compound; space group; system; theory; remark; result
PtAuGa2; -; thin (110)-oriented layer, film thickness ~9 Å, plane indexed on the ordered lattice, Zn replacing the outermost Ga atoms; hybrid DFT (HSE06); -; computed band gap 0.0 eV
Au12AgIn3; Amm2; neutral gold antisite on the indium site (site 2 of 2), 32-atom supercell, referenced to the pure elements; hybrid DFT (HSE06); doubtful: it includes the strain energy of another functional's geometry; defect formation enthalpy ΔH_f 0.6 eV
ordered Cd0.75Hg0.25S; Amm2; -; WC; -; mean atomic volume 25 Å3/atom
ScRhPt2; P4/mmm; tungsten substitutional on scandium, 1/8 substitution; DFT (r2SCAN); -; density of electronic states g(E) within roughly 0.4 eV on either side of the Fermi level 0.688 states/eV per atom